Calculated properties

r²SCAN-D4//ωB97X-D3(BJ) gives the gas-phase dissociation Mo(EtCp)(CO)2 → Mo(EtCp)(CO) + CO (remark: not checked against measurements) a bond dissociation energy at 0 K of 2.38 eV. B2GP-PLYP-D3(BJ)//ωB97X-D3(BJ) predicts that the TiF2(OH) + OH dissociation channel of the isolated TiF2(OH)2 molecule (remark: not checked against measurements) has a bond dissociation energy at 0 K of 4.56 eV. PBE0-D3(BJ)//ωB97X-D3(BJ) gives the gas-phase dissociation GaMe(nPr) → Ga(nPr) + CH3 (remark: not checked against measurements) a bond dissociation energy at 0 K of 1.50 eV. CCSD(T)//ωB97X-D3(BJ) gives the dissociation of CHBr2 into CBr2 and H in the gas phase (remark: not checked against measurements) a bond dissociation energy at 0 K of 3.67 eV. B2GP-PLYP-D3(BJ)//ωB97X-D3(BJ) gives the gas-phase dissociation SiCl(NH2) → Si(NH2) + Cl (remark: not checked against measurements) a bond dissociation energy at 0 K of 4.45 eV. r²SCAN-D4//ωB97X-D3(BJ) predicts that the FeH(CO)2 + CO dissociation channel of the isolated FeH(CO)3 molecule (remark: not checked against measurements; a ground state's spin is unsure) has a bond dissociation energy at 0 K of 2.25 eV. ωB97M-V//ωB97X-D3(BJ) predicts that the gas-phase dissociation Ru(allyl)(cod) → Ru(allyl) + cod (cod: 1,5-cyclooctadiene) (remark: not checked against measurements) has a bond dissociation energy at 0 K of 2.93 eV. ωB97M-V//ωB97X-D3(BJ) gives the gas-phase dissociation AsH2(NHtBu) → AsH2 + NHtBu (remark: not checked against measurements) a bond dissociation energy at 0 K of 2.50 eV. ωB97M-V//ωB97X-D3(BJ) predicts that the gas-phase dissociation CoCp(C2H4)2 → CoCp(C2H4) + C2H4 (remark: not checked against measurements; the double hybrid and the other functionals disagree) has a bond dissociation energy at 0 K of 0.41 eV. PBE0-D3(BJ)//ωB97X-D3(BJ) gives the gas-phase dissociation WOF4(OMe2) → WF4(OMe2) + O (remark: not checked against measurements) a bond dissociation energy at 0 K of 7.27 eV. r²SCAN-D4//ωB97X-D3(BJ) predicts that the gas-phase dissociation Sn(OH)(OiPr) → Sn(OH) + OiPr (remark: not checked against measurements) has a bond dissociation energy at 0 K of 3.47 eV. r²SCAN-D4//ωB97X-D3(BJ) predicts that the gas-phase dissociation SnMe(OMe)2 → SnMe(OMe) + OCH3 (remark: not checked against measurements) has a bond dissociation energy at 0 K of 1.82 eV. B2GP-PLYP-D3(BJ)//ωB97X-D3(BJ) predicts that the gas-phase dissociation AsMe2 → AsMe + CH3 (remark: not checked against measurements) has a bond dissociation energy at 0 K of 2.47 eV. B2GP-PLYP-D3(BJ)//ωB97X-D3(BJ) predicts that the gas-phase dissociation CF2Cl → CF2 + Cl (remark: not checked against measurements) has a bond dissociation energy at 0 K of 2.09 eV. PBE0-D3(BJ)//ωB97X-D3(BJ) predicts that the gas-phase dissociation TaF5(NHMe2) → TaF4(NHMe2) + F (remark: not checked against measurements) has a bond dissociation energy at 0 K of 6.16 eV. ωB97M-V//ωB97X-D3(BJ) predicts that the gas-phase dissociation SiMe2(NMe2)2 → SiMe2(NMe2) + NMe2 (remark: not checked against measurements) has a bond dissociation energy at 0 K of 4.17 eV. ωB97M-V//ωB97X-D3(BJ) predicts that the dissociation of O2CH into CO2 and H in the gas phase (parent molecule: the neutral radical of the formato ligand) (remark: not checked against measurements) has a bond dissociation energy at 0 K of -0.55 eV. PBE0-D3(BJ)//ωB97X-D3(BJ) gives the gas-phase dissociation Mo(NtBu)Me → MoMe + NtBu (remark: not checked against measurements) a bond dissociation energy at 0 K of 4.01 eV. ωB97M-V//ωB97X-D3(BJ) predicts that the dissociation of GaCl2 into GaCl and Cl in the gas phase (remark: not checked against measurements) has a bond dissociation energy at 0 K of 1.97 eV. PBE0-D3(BJ)//ωB97X-D3(BJ) gives the gas-phase dissociation SnMe3(OSiH3) → SnMe2(OSiH3) + CH3 (remark: not checked against measurements) a bond dissociation energy at 0 K of 2.86 eV. PBE0-D3(BJ)//ωB97X-D3(BJ) gives the gas-phase dissociation CH3CF2CH3 → CH3CFCH3 + F (parent molecule: 2,2-difluoropropane) (remark: not checked against measurements) a bond dissociation energy at 0 K of 5.02 eV. PBE0-D3(BJ)//ωB97X-D3(BJ) predicts that the gas-phase dissociation EtC≡CEt → CH3CH2CCCH2 + CH3 (parent molecule: 3-hexyne) (remark: not checked against measurements) has a bond dissociation energy at 0 K of 3.12 eV. B2GP-PLYP-D3(BJ)//ωB97X-D3(BJ) predicts that the gas-phase dissociation AuCl(PMe3) → Au(PMe3) + Cl (remark: not checked against measurements) has a bond dissociation energy at 0 K of 4.66 eV. PBE0-D3(BJ)//ωB97X-D3(BJ) gives the dissociation of VCl4 into VCl3 and Cl in the gas phase (remark: not checked against measurements) a bond dissociation energy at 0 K of 3.02 eV. CCSD(T)//ωB97X-D3(BJ) predicts that the gas-phase dissociation C6H5Cl → C6H4Cl (SMILES Clc1[c]cccc1) + H (parent molecule: chlorobenzene) (remark: not checked against measurements) has a bond dissociation energy at 0 K of 4.88 eV. ωB97M-V//ωB97X-D3(BJ) predicts that the dissociation of C3F3 into CFCCF and F in the gas phase (parent molecule: trifluoropropargyl radical) (remark: not checked against measurements; a ground state's spin is unsure) has a bond dissociation energy at 0 K of 4.62 eV. B2GP-PLYP-D3(BJ)//ωB97X-D3(BJ) gives the gas-phase dissociation Sn(O2CH) → Sn + O2CH (remark: not checked against measurements; an atom's spin-orbit lowering may be too small) a bond dissociation energy at 0 K of 4.27 eV. CCSD(T)//ωB97X-D3(BJ) gives the dissociation of OsO3F into OsO3 and F in the gas phase (remark: not checked against measurements; some of this molecule's thresholds have a large triples correction) a bond dissociation energy at 0 K of 2.53 eV. B2GP-PLYP-D3(BJ)//ωB97X-D3(BJ) gives the gas-phase dissociation Fe(OH) → Fe + OH (remark: not checked against measurements; a ground state's spin is unsure) a bond dissociation energy at 0 K of 3.33 eV. ωB97M-V//ωB97X-D3(BJ) predicts that the dissociation of CF3COOH into CF3CO2 and H in the gas phase (parent molecule: trifluoroacetic acid) (remark: not checked against measurements) has a bond dissociation energy at 0 K of 4.85 eV. B2GP-PLYP-D3(BJ)//ωB97X-D3(BJ) predicts that the gas-phase dissociation SiH3(Me-amd) → SiH2(Me-amd) + H (Me-amd: N,N'-dimethylacetamidinato) (remark: not checked against measurements) has a bond dissociation energy at 0 K of 3.80 eV. B2GP-PLYP-D3(BJ)//ωB97X-D3(BJ) predicts that the gas-phase dissociation InCl2(OtBu) → InCl(OtBu) + Cl (remark: not checked against measurements) has a bond dissociation energy at 0 K of 3.67 eV.